compound  space group  system  method  remark  result
an isolated pair of neutral Ne and Tl atoms  -  lowest electronic state found, classical scattering by the repulsive part of the potential, by centre-of-mass energy  scalar-relativistic Hartree-Fock  not checked against measurements  momentum transfer cross-section σmt at a collision energy of 100 eV 3.78 Å²; momentum transfer cross-section σmt at a collision energy of 300 eV 2.26 Å²; momentum transfer cross-section σmt at a collision energy of 1000 eV 1.15 Å²; momentum transfer cross-section σmt at a collision energy of 3000 eV 0.566 Å²
reaction of TaF5 with SiHCl3 to form Ta(SiCl3)F4 and HF in the gas phase  -  -  ωB97M-V//ωB97X-D3(BJ)  not checked against measurements  ΔH of reaction at 298 K 179.9 kJ/mol; ΔG_rxn (100 °C, 1 bar) 184.1 kJ/mol; ΔG_rxn (200 °C, 1 bar) 186.1 kJ/mol; ΔG_rxn (300 °C, 1 bar) 188.0 kJ/mol; ΔG_rxn (400 °C, 1 bar) 190.1 kJ/mol
polar Pca2₁ ZrO2 containing Yb on 12.5% of cation sites together with compensating O-site vacancies on 3.12% of O sites  -  zero stress, one Zr28Yb4O62 special quasirandom structure (SQS)  r2SCAN+rVV10  not checked against measurements; 4f levels left out  computed VBM–CBM gap (counting any defect levels) 4.09 eV
the gas-phase protolysis TaI5 + HCOOH → Ta(HCOO)I4 + HI  -  -  PBE0-D3(BJ)//ωB97X-D3(BJ)  the same calculation in ωB97M-V missed its lab check on transition metals' reaction enthalpies  ΔH of reaction at 298 K -10.7 kJ/mol
Li2PtH2  Immm  r2SCAN-relaxed structure, a < b < c  DFT-PBEsol  -  ρ₀λ product along a (constant mean free path approximation) 16.2 ×10⁻¹⁶ Ω m²; ρ₀λ product along b (constant mean free path approximation) 22.1 ×10⁻¹⁶ Ω m²; ρλ along the c axis at constant λ 359 ×10⁻¹⁶ Ω m²; ρλ (constant λ, from direction-averaged σ) 27.4 ×10⁻¹⁶ Ω m²
a 6-layer stack of WS2 in AbA BcB AbA BcB AbA BcB stacking  -  sites lettered from the bottom, anions in capitals  r2SCAN+rVV10  not checked against measurements  share of the VBM partial charge density in layer 6 from the bottom 3 %; conduction band edge Ec at 0.53 of the Γ–K distance from the zone center, relative to the vacuum level on the upper side -4.098 eV; layer 1 character of the conduction-band minimum (bottom layer = 1) 6 %; layer 2 character of the conduction-band minimum (bottom layer = 1) 15 %; layer 3 character of the conduction-band minimum (bottom layer = 1) 30 %; layer 4 character of the conduction-band minimum (bottom layer = 1) 23 %
H-covered AlN(000-1)  -  reaction GaH(g) → GaH* (adsorption of a growth species), H on three top atoms in four, 1.00 nm² cell  r2SCAN+rVV10  its k-points omit Γ, so the gap may be too wide  highest occupied level of the slab (before adsorption, relative to vacuum) -4.28 eV; lowest unoccupied level of the slab (before adsorption, relative to vacuum) -0.70 eV; highest occupied level of the slab (with the molecule adsorbed, relative to vacuum) -4.49 eV; lowest unoccupied level of the slab (with the molecule adsorbed, relative to vacuum) -2.31 eV
V_O+H complex in a-InGaO with In:Ga = 2:1  -  -  HSE06 (relaxed in HSE06)  a learned potential made the glass; not checked against measurements; the RPA puts such levels lower in energy; leaves out sites that trap nothing; some of its traps are shallow in r2SCAN, and may ionise in a larger cell  site-to-site standard deviation of the +1/-1 thermodynamic transition level 0.25 eV; SD of the (+1/-1) CTL over sites, with any downhill hop taken in both charge states 0.26 eV
α-cristobalite SiO2(101) with 4.9 single silanols per nm²  -  band of the antisymmetric N-H stretch of NH2 bonded to Mo (one mode per cell) at the reacting site after the step O-MoCl4* + NH3 → O-MoCl3(NH2)* + HCl (earlier: MoCl5 binds at O-H and loses Cl as HCl), 1.6 nm² cell  rev-vdW-DF2  such values missed their lab check in r2SCAN+rVV10; the product may have lower forms  harmonic normal-mode frequency 3429 cm⁻¹
cyclo[CCCH2CH2CCCH2CH](ads) + O(ads) → cyclo[CCCH2CHCCCHCH2](ads) + OH(ads) on Ir(211)  -  -  optB88-vdW//rev-vdW-DF2  the same calculation in rev-vdW-DF2 missed its lab check  activation barrier from reactants adsorbed at infinite separation 1.74 eV
gas-phase reaction SbCl3(NHMe2) → SbCl3 + HNMe2  -  -  a collision-limit estimate on r2SCAN-D4//PBE0-D3(BJ)  not checked against measurements  upper bound on log10(k∞/s⁻¹) at 200 °C 11.6; upper bound on log10(k∞/s⁻¹) at 300 °C 12.8
Ti(N(CH3)2)2Cl2* + Al(CH3)2Cl* → Ti(N(CH3)2)2Cl* + Al(CH3)2Cl2* on the Al-terminated γ-TiAl(110) surface  -  -  rev-vdW-DF2  close to its periodic image, so may depend on the cell's size; further bonds break past the saddle  r(Ti···Cl) of the scissile bond in the transition structure 3.95 Å; chlorine-aluminum distance in the activated complex (bond being formed) 3.14 Å; absolute value of the transition-state imaginary frequency, frozen slab 40 cm⁻¹; net atomic Bader charges summed over the adsorbate in the transition state -2.81 e; ZPE difference between transition state and initial state -0.02 eV
Al self-diffusion along the Σ7 (321)[-111] symmetric tilt grain boundary in fcc Al  -  -  RPBE  the same calculation in r2SCAN missed its lab check  vacancy migration barrier along [-111] (Al vacancy) 0.34 eV; vacancy migration barrier along [1-45] (Al vacancy) 0.34 eV; Al self-interstitial migration energy along [-111] 0.56 eV; Al self-interstitial migration energy along [1-45] 0.56 eV
amorphous In-Ga-Zn-O (In:Ga:Zn = 4:2:3)  -  O atom (of a hydroxyl; neighbours Zn at 1.97 Å (which has 4 O), In at 2.15 Å (5 O), Zn at 2.24 Å (4 O); H at 1.005 Å; 1.0 Å from the defect) at interstitial H (charge +1; as a hydroxyl; nearest metals Zn at 2.4 Å, In at 2.5 Å, Zn at 2.6 Å, In at 2.7 Å and Ga at 3.0 Å)  r2SCAN with half a core hole  such values missed their lab check; a learned potential made the glass  defect-induced shift of the same atom's O K-edge onset 2.09 eV; O K-edge XANES centroid shift (same atom, with defect minus without) 1.38 eV
tetragonal (P42/nmc) ZrO2 with Si on 6.25% of the cation sites  -  clamped to the polar phase's (001) plane at -3% biaxial strain, in its own lowest orientation, one quasi-random Zr30Si2O64 cell  r2SCAN+rVV10  the tetragonal cell is distorted, and is tetragonal only on average  mean net Bader charge of Si 3.31 e; mean net Bader charge of Zr 2.69 e; mean net Bader charge of O -1.36 e
O-deficient, Ba-doped monoclinic Hf0.5Zr0.5O2 (P21/c), 3.12% of cation sites holding Ba and 1.56% of O sites empty for charge neutrality  -  in-plane cell vectors of the polar phase's (001) plane scaled by +3% biaxial strain, own orientation of lowest energy, one special quasi-random Zr16Hf15BaO63 cell  r2SCAN+rVV10  -  effective coordination number of barium 5.7; mean bond length around Ba 2.543 Å; effective coordination number of hafnium 6.5; mean bond length around Hf 2.127 Å; effective coordination number of zirconium 6.5; mean bond length around Zr 2.143 Å
α-aluminum(III) oxide  -  Si_O, orientationally averaged, +4 charge state, Si displaced on relaxation into an interstitial–vacancy-like pair, without phonon–carrier scattering  r2SCAN + T-matrix and Boltzmann transport  this method missed its lab check on dopants that give free carriers; the defect's scattering is probably a little low  defect density threshold for 10% suppression of κph at room temperature 1.5e+19 cm⁻³; defect density threshold for 50% suppression of κph at room temperature 2.2e+20 cm⁻³
layered hexagonal Ga0.75Sc0.25N doped with 8.33 cat% Al, held flat  -  zero stress, one Ga32Sc12Al4N48 special quasirandom structure (SQS)  r2SCAN+rVV10  -  lattice constant a 3.412 Å; cell parameter c 4.533 Å
interstitial B at the coincidence interface of C54 TiSi2(001) with bcc Ta(110)  -  one solute atom per 1.18 nm², matched at 6:15 surface cells, rotated by 10.7°, Ta strained by 1.6% and 0.2%, with a the shortest axis and c the longest  DFT-r2SCAN  this method missed its lab check; an idealized interface, with no sites tried inside the Ta; the conductor would break within itself first  Rice-Wang ΔW_sep per solute, solute retained on the cleaved TiSi2 surface (< 0 embrittling) 0.24 eV; change in interfacial work of separation ΔW_sep per area, solute on the TiSi2 side after fracture 0.03 J/m^2
amorphous In-Ga-Zn-O (In:Ga:Zn = 1:1:4)  -  O atom (bonded to 2 In and 1 Ga; 3.54 Å from the defect) at interstitial H (charge -1; as a hydroxyl; nearest metals In at 2.4 Å, Zn at 2.5 Å, In at 2.6 Å, Zn at 2.6 Å and Ga at 3.5 Å)  DFT-r2SCAN  not checked against measurements; a learned potential made the glass; it may ionize in a larger cell; metals trap two of the electrons, and in HSE06 such forms are almost never as stable as charge +1; without the cell's charged background, about 0.2 eV higher per unit of positive charge; with the core hole its sign may differ  O 1s XPS binding energy shift (initial-state approximation) referenced to the mean of all O sites in the defect-free film -0.34 eV; O 1s binding energy shift without final-state effects, relative to the same atom in the absence of the defect -0.07 eV
Al(CH2CHCH2)I* → Al(CH2CHCH2)* + I* on Al/Co-terminated CoAl(110)  -  -  harmonic transition-state theory on r2SCAN+rVV10//rev-vdW-DF2  the same calculation in rev-vdW-DF2 missed its lab check on barriers; the slab's lower magnetic state isn't used  log10 of the forward rate constant in s⁻¹ at 200 °C 11.3; log10 of the forward rate constant in s⁻¹ at 300 °C 11.4; log10 of the forward rate constant in s⁻¹ at 400 °C 11.5; log10 of the reverse rate coefficient in s⁻¹ per surface site at 300 °C, for unit coverages of the reacting species 6.4
amorphous In-Ga-Zn-O (In:Ga:Zn = 1:3:6)  -  O atom (bonded to 2 Ga and 2 Zn; 3.26 Å from the defect) at interstitial H (charge -1; as a hydroxyl; nearest metals Ga at 2.3 Å, Zn at 2.4 Å, Zn at 2.7 Å, Zn at 2.8 Å and In at 3.0 Å)  DFT-r2SCAN  not checked against measurements; a learned potential made the glass; metals trap two of the electrons, and in HSE06 such forms are almost never as stable as charge +1; without the cell's charged background, about 0.2 eV higher per unit of positive charge; with the core hole its sign may differ  O 1s XPS binding energy shift (initial-state approximation) referenced to the mean of all O sites in the defect-free film 0.52 eV; O 1s binding energy shift without final-state effects, relative to the same atom in the absence of the defect 0.04 eV
aluminium arsenide (AlAs)  -  Ti_Al, q = +1, defect density 1×10²⁰ cm⁻³, without phonon-carrier scattering  PBEsol (partly with r2SCAN force constants) + T-matrix and Boltzmann transport  the same calculation in r2SCAN missed its lab check on dopants that give free carriers; the defect's scattering is probably a little low  average phonon-defect scattering rate at 0.5 THz due to force-constant changes only 0.050 ns⁻¹; average phonon-defect scattering rate at 1 THz due to force-constant changes only 0.97 ns⁻¹; average phonon-defect scattering rate at 1.5 THz due to force-constant changes only 6.6 ns⁻¹; average phonon-defect scattering rate at 2 THz due to force-constant changes only 34 ns⁻¹; average phonon-defect scattering rate at 3 THz due to force-constant changes only 53 ns⁻¹; average phonon-defect scattering rate at 4 THz due to force-constant changes only 47 ns⁻¹
gas-phase reaction Al(CH3)ClF → AlF + CH3Cl  -  -  optB88-vdW//PBE0-D3(BJ)  not checked against measurements  molar reaction enthalpy at 298 K 264.5 kJ/mol